crystal & symmetry & case & method & remark & result \\
\hline
TaPd14Cu & #123 & neutral missing Pd atom (site 3 of 5), supercell size: 32 atoms, reference: pure elements & r2SCAN+SOC & doubtful: it includes the strain energy of another functional's geometry & defect formation energy 1.5 eV \\
Ru2RhAl3 & #123 & neutral missing Ru atom, supercell size: 24 atoms, reference: pure elements & MACE-MPA-0 (machine-learned potential) & - & defect formation energy 1.3 eV \\
HfTiMnRh & #99 & - & HSE & doubtful: it includes the strain energy of another functional's geometry & energy of formation -0.4 eV per atom \\
LiP (lithium monophosphide) & #14 & (010)-oriented surface, 4.9 Å thick film & r²SCAN & - & ionization potential 4.3 eV \\
Li4NbSnF12 & #12 & - & GGA-PBEsol & - & energy of formation -2.9 eV per atom \\
Sr3CaAu8Al4 & #44 & - & PET-OMat-S (machine-learned potential) & - & bulk modulus 56 GPa \\
PdGeS3 & - & Au substituting for Pd in a sheet, 1 in 4 & DFT-LDA & doubtful: it includes the strain energy of another functional's geometry & substitution energy 0.3 eV \\
Hf2NbAl & Cmcm & neutral H interstitial, 32-atom cell & HISS & - & density of states within about 0.4 eV of the Fermi level 0.637 states/eV per atom \\
(010)-oriented SrCa5Se6 surface & #12 & 18.9 Å thick film & PET-OMat-S+D3(BJ) (machine-learned potential) & - & surface energy 1.1 J/m² \\
SrAgCu & #187 & - & TM & - & density of states within about 0.2 eV of the Fermi level 0.392 states/eV per atom; mean Fermi velocity 7.192 10⁵ m/s \\
Au2In2SnBi & #8 & - & OFR2 & - & density of states within about 0.4 eV of the Fermi level 0.431 states/eV per atom \\
Sr2Pt3Zn4In & #21 & - & BEEF-vdW & - & density of states within about 0.4 eV of the Fermi level 0.400 states/eV per atom \\